DFT results

Task: estimate the r2SCAN+rVV10 result for P on S's site beside a vacancy of S in the same plane in free-standing monolayer 2H-WS2.
Answer: most stable charge state for EF at midgap -1 e

Q: What does PBEsol ΔSCF on r2SCAN+rVV10 geometries give for a surface Mo atom (bonded to O and 10 Mo, and to N and C of the adsorbate; 1.1 Å below the adsorbate-free surface's top heavy atom) beside reacted imidazole (split into C3H3N2 (on Mo) and H (on Mo)) on Mo(110)-(2×1) with 0.5 ML of O in threefold hollow sites (surface coverage 0.89 nm⁻²) (remark: its lab check passed, but had no case like this; other products may be lower)?
A: The Mo 3d5/2 XPS peak position on a Fermi-referenced binding-energy scale calibrated with one measured line is 228.19 eV and the ΔEB(Mo 3d5/2) relative to the substrate line is 0.29 eV.

Task: estimate the r2SCAN with a full core hole result for an O atom (neighbours In at 2.04 Å (which has 6 O), In at 2.14 Å (5 O), In at 2.15 Å (7 O); 3.4 Å from the defect) at an O vacancy (charge 0; the missing O was bonded to 1 In and 2 Ga; nearest metals Ga at 1.4 Å, Ga at 1.6 Å, In at 2.6 Å, In at 3.8 Å and In at 3.9 Å) in amorphous indium-gallium oxide (1:1 In:Ga) (broadened by 1 eV, energy scale aligned to the experimental peak of ZnO) (remark: such values missed their lab check; a learned potential made the glass).
Answer: X-ray absorption onset E_onset at the O K edge (0.25 Mb criterion) 531.28 eV, O K-edge XAS intensity-weighted average energy (IWAE, 528–548 eV) 538.41 eV, 1st peak energy in O K-XANES (of 5 peaks) 533.3 eV, position of the 2nd of 5 oxygen K-edge absorption peaks 538.4 eV, photon energy at the 3rd of 5 O K-edge absorption maxima 540.2 eV and 4th peak energy in O K-XANES (of 5 peaks) 543.4 eV

Q: What does CCSD(T) with measured sublimation enthalpies give for the reaction Ru(cod)(CO)3(g) + 2 CH3CH2OH(g) → Ru(s) + 2 CH3CHO(g) + 4 C2H4(g) + 3 CO(g) (cod: 1,5-cyclooctadiene)?
A: The 298 K reaction enthalpy is 4.09 eV.

Task: estimate the B2GP-PLYP-D3(BJ)//ωB97X-D3(BJ) result for gaseous WF3(OH) (name: trifluoro(hydroxo)tungsten).
Answer: relative electronic energy of the triplet (singlet = 0) 0.53 eV

Q: What does RPBE give for the bcc W(110) / 7 atomic planes of N-terminated rock-salt TiN(111) / fcc Cu(111) junction (films in order from the bottom, supercell of 10/9/12 surface cells, strained ≤ 2.2% to match, close-packed rows of each film at 0° then 29° to those of the film below) (remark: the same calculation in r2SCAN missed its lab check; an idealized interface)?
A: The work of adhesion of the interface between the lower W and the TiN layer is 3.90 J/m^2 and the interface work of adhesion, TiN/top Cu is 1.18 J/m^2.

Task: estimate the RPBE//r2SCAN+rVV10 result for the reaction Ru(EtCp)(NC4H4) → C11H12NRu* + H* (by C-H scission; Ru(EtCp)(NC4H4) = (ethylcyclopentadienyl)(pyrrolyl)ruthenium) on bare C54-TiSi2(001) (1.57 nm² cell) (remark: r2SCAN+rVV10 missed its lab check on barriers; its electronic state is in doubt; the slab has a lower form).
Answer: apparent barrier (transition state vs. separated reactants) -1.02 eV

Q: What does r2SCAN give for Al (space group #225) (pulled along [111] under a steady isostatic pressure of 8 GPa, otherwise free to deform, stress and strain zeroed after pressurization) (remark: past the first instability in r2SCAN)?
A: The stiffness of the softest long-wavelength acoustic mode at a tensile strain of 20% is -1.1 GPa and the stiffness of the softest long-wavelength acoustic mode at a tensile strain of 22.5% is -4.2 GPa.

Task: estimate the r2SCAN result for a Ga atom (bonded to 4 O; 3.70 Å from the defect) at interstitial H (charge -1; as H on metal; nearest metals Zn at 1.7 Å, Zn at 1.7 Å, Ga at 2.8 Å, Zn at 3.4 Å and Ga at 3.5 Å) in a-InGaZnO4 (remark: not checked against measurements; a learned potential made the glass; usually not the lowest form at this charge; includes a lasting rearrangement of the glass; without the cell's charged background, about 0.2 eV higher per unit of positive charge; with the core hole its sign may differ).
Answer: Ga 1s XPS binding energy shift (initial-state approximation) referenced to the mean of all Ga sites in the defect-free film -0.45 eV and change in the atom's initial-state Ga 1s binding energy on introducing the defect 0.11 eV

Task: estimate the r2SCAN result for a Ga atom (bonded to 4 O; 3.49 Å from the defect) at an O vacancy holding two H (charge +2; as one H on metal and a hydroxyl; the missing O was bonded to 2 In, 1 Ga and 1 Zn; nearest metals Zn at 2.0 Å, Ga at 2.1 Å, In at 2.5 Å, In at 2.9 Å and Ga at 3.2 Å) in amorphous mixed oxide of indium, gallium and zinc in the atomic proportions 1:2:1 (remark: such values missed their lab check; a learned potential made the glass).
Answer: C_Q(⁷¹Ga) 12.8 MHz and EFG asymmetry parameter η 0.75

Task: estimate the r2SCAN result for the (F_{C}–F_{i}) defect complex in 4H-SiC (most favourable atomic arrangement for each defect charge) (remark: not checked against measurements).
Answer: relaxation volume in charge state 0 12.1 Å3, rate of change of formation energy with (001) in-plane biaxial tensile strain at charge 0 -299 meV/%, rate of change of the formation energy with uniaxial-stress tensile strain along [100], q = 0, lowest value over orientations -127 meV/% and strain derivative of the defect formation energy for uniaxial stress along [100] (tensile strain positive), charge state 0, maximum over defect orientations -105 meV/%

Q: What does r2SCAN give for Mn on the Ni site at the Σ3 (112)[1-10] symmetric tilt grain boundary of CsCl-type NiAl (1.24 at/nm² of solute)?
A: The minimum Mn-Al distance is 2.49 Å, the minimum Mn-Ni distance is 2.79 Å, the extra boundary-normal displacement of the grains compared with the clean boundary (positive = expansion) is 0.03 Å and the magnetic moment of the Mn impurity is 3.19 μB.

Q: What does HISS give for interstitial Pt in α-quartz SiO2 (space group P3221) (net spin 0 μB at charge 0 and 1 μB at charge -1) (remark: one charge is never the lowest (negative U))?
A: The total mass-weighted distortion ΔQ (0/-1) is 10.63 amu^½ Å and the ΔR_max between charge states 0 and -1 is 0.61 Å.

Task: estimate the RPBE on rescaled r2SCAN geometries result for N trapped at a vacancy of Ru in Ru2Al3 (space group I4/mmm) (N next to 5 Al) (remark: not checked against measurements).
Answer: interstitial N–vacancy binding energy without zero-point correction (positive = attractive) 1.13 eV and trapping energy of interstitial nitrogen at the vacancy (positive if trapping is favourable, including r2SCAN zero-point energy) 1.13 eV

Q: What does r2SCAN+rVV10 give for one N2 molecule on free-standing monolayer 1H-MoS2 with one Mo vacancy (chemisorbed) (remark: one such state, which may not be the lowest)?
A: The centre-of-mass height above the mid-plane of the sheet is 1.51 Å, the lateral distance of the center of mass from the defect center is 0.81 Å, the acute angle between the molecule's axis and the sheet's normal is 53 degrees, the charge carried by the molecule according to Bader partitioning is -0.97 e, the closest N(molecule)···S(sheet) contact is 1.69 Å and the closest N(molecule)···Mo(sheet) contact is 2.34 Å.

Task: estimate the HSE06+rVV10 on r2SCAN+rVV10 geometries result for one Ru atom on free-standing monolayer 1T-SnS2 with two S vacancies, one in each face and as close as they can be (remark: the same calculation in r2SCAN+rVV10 missed its lab check).
Answer: adsorption energy at the most stable site, relative to the isolated atom (positive = bound) 5.68 eV, saddle-point energy for passing through, measured from the free-atom limit -3.78 eV, energy change from an adatom on the pristine sheet to the most stable site -1.53 eV and energy of the penetration transition state referenced to the adatom on the pristine sheet 0.37 eV